Simulation summary

| Formula | Space group | Functional | Remark | E<sub>mix</sub> (ref. Bi<sub>2</sub>Sb<sub>2</sub>S<sub>3</sub>Se<sub>3</sub> and Bi<sub>2</sub>Sb<sub>2</sub>S<sub>3</sub>Te<sub>3</sub>, both Cm) [meV/atom] |
|---|---|---|---|---|
| Bi<sub>4</sub>Sb<sub>4</sub>S<sub>6</sub>Te<sub>3</sub>Se<sub>3</sub> | Pm | PBE+D3 | doubtful: it includes the strain energy of another functional's geometry | 9.690 |